* C14H12O8SZn in P2/c: r²SCAN+rVV10 principal EFG component Vzz at the Zn site 8.17 ×10²¹ V/m², EFG asymmetry (Zn) 0.06, absolute value of eQV_zz/h at the zinc nucleus 24.1 MHz, highest Zn NQR frequency 7.23 MHz, principal EFG component Vzz at the S site 0.84 ×10²¹ V/m², EFG asymmetry (S) 0.92
* Sr4MgRh in C2/c: r2SCAN principal EFG component Vzz at the Mg site -0.50 ×10²¹ V/m², EFG asymmetry (Mg) 0.26, absolute value of eQV_zz/h at the magnesium nucleus 2.43 MHz, highest Mg NQR frequency 0.719 MHz, principal EFG component Vzz at the Rh site -7.99 ×10²¹ V/m², EFG asymmetry (Rh) 0.56
* tetragonal CuCm2O4 in #139: r²SCAN+U principal EFG component Vzz at the Cu site -4.04 ×10²¹ V/m², EFG asymmetry (Cu) 0.01, absolute value of eQV_zz/h at the copper nucleus 21.5 MHz, highest Cu NQR frequency 10.7 MHz
* orthorhombic CrBAsO in #26: r2SCAN principal EFG component Vzz at the O site -7.91 ×10²¹ V/m², EFG asymmetry (O) 1, absolute value of eQV_zz/h at the oxygen nucleus 4.90 MHz, highest O NQR frequency 1.30 MHz
* Li2Bi(CO3)(PO4) in P21: r2SCAN principal EFG component Vzz at the Bi site 23.3 ×10²¹ V/m², EFG asymmetry (Bi) 0.24, absolute value of eQV_zz/h at the bismuth nucleus 238 MHz, highest Bi NQR frequency 39.4 MHz, principal EFG component Vzz at the C site 4.10 ×10²¹ V/m², EFG asymmetry (C) 0.26
* CaMnSbO6 in P-31c: r²SCAN+U principal EFG component Vzz at the O site 5.71 ×10²¹ V/m², EFG asymmetry (O) 0.73, absolute value of eQV_zz/h at the oxygen nucleus 3.53 MHz, highest O NQR frequency 0.977 MHz
* orthorhombic CsLiCdP2O7 in #26: r2SCAN principal EFG component Vzz at the Li site 0.07 ×10²¹ V/m², EFG asymmetry (Li) 0.91, absolute value of eQV_zz/h at the lithium nucleus 0.067 MHz, highest Li NQR frequency 0.038 MHz, principal EFG component Vzz at the Cd site 4.40 ×10²¹ V/m², EFG asymmetry (Cd) 0.66
* triclinic C16H14FeN5O3S in #2: r²SCAN+rVV10 principal EFG component Vzz at the Fe site -4.77 ×10²¹ V/m², EFG asymmetry (Fe) 0.71, principal EFG component Vzz at the S site 17.8 ×10²¹ V/m², EFG asymmetry (S) 0.85, absolute value of eQV_zz/h at the sulfur nucleus 29.9 MHz, highest S NQR frequency 16.6 MHz